Computed values

When Li substituting for Si in NbPdSi in Pnma (25% Li) is calculated with DFT (r2SCAN), the mean density of states in a window of roughly ±0.4 eV centred on E_F is 0.521 states/eV per atom.

When La4Pt4MgIn in P4/m is calculated with DFT (r2SCAN), the mean density of states in a window of roughly ±0.4 eV centred on E_F is 0.633 states/eV per atom.

When a neutral O interstitial in MgNiZn11 in P-1 (26-atom cell) is calculated with optB88-vdW, the mean density of states in a window of roughly ±0.4 eV centred on E_F is 0.290 states/eV per atom.

When the point defect Li_Zn in Sc3ZnAl2 in P4/mmm (1/4 substitution) is calculated with HISS, the mean density of states in a window of roughly ±0.4 eV centred on E_F is 0.375 states/eV per atom.